Simulation summary

When AuAgLa4Si4 (Cm, monoclinic) is calculated with DFT (PBEsol), the E_f is -0.73 eV per atom.
We ran DFT (PBEsol) on TiMnCoGa (F-43m) and found that its E_f is -0.40 eV per atom.
When Ag6SrAs2 (P4/mmm, tetragonal) is calculated with r2SCAN meta-GGA, the E_f is -0.29 eV per atom.
We ran MACE-MPA-0 (machine-learned potential) on ordered Mg0.25Cd0.75Se (P21/m, monoclinic) and found that its E_f is -0.66 eV per atom.
When Sn3S5Te (P31m, trigonal) is calculated with HSE06+D3(BJ) (remark: doubtful: it includes the strain energy of another functional's geometry), the E_f is -0.49 eV per atom.
We ran PBEsol+D3(BJ) on Rb3SbF6 (R3) (remark: doubtful: it includes the strain energy of another functional's geometry) and found that its E_f is -2.73 eV per atom.
When Pb2Sn2MgCdS6 (C2) is calculated with PET-OMAD-S (machine-learned potential), the E_f is -0.65 eV per atom.
We ran DFT (PBEsol) on SnHgAgLiS3Te (Cm, monoclinic) and found that its E_f is -0.39 eV per atom.
When RbLiPtF6 (P-31c) is calculated with HSE06 hybrid DFT (remark: doubtful: it includes the strain energy of another functional's geometry), the E_f is -2.26 eV per atom.
When Co3Ta (Pmmn, orthorhombic) is calculated with r2SCAN meta-GGA, the E_f is -0.08 eV per atom.
We ran DFT (PBEsol) on Cu3Au4Ni (Pmmm, orthorhombic) and found that its E_f is -0.02 eV per atom.
We ran HSE06 hybrid DFT on GaIr8 (I4/mmm, tetragonal) (remark: doubtful: it includes the strain energy of another functional's geometry) and found that its E_f is -0.03 eV per atom.
We ran r2SCAN meta-GGA on ordered Sn0.5Ge0.5Pb5 (P3m1, trigonal) and found that its E_f is 0.18 eV per atom.
We ran BLYP on Zn2N (P42/mnm, tetragonal) and found that its E_f is 0.21 eV per atom.
When Al2Se3S2 (Cm, monoclinic) is calculated with rev-vdW-DF2, the E_f is -0.64 eV per atom.
When WSe3 (P-421m) is calculated with rev-vdW-DF2, the E_f is 0.28 eV per atom.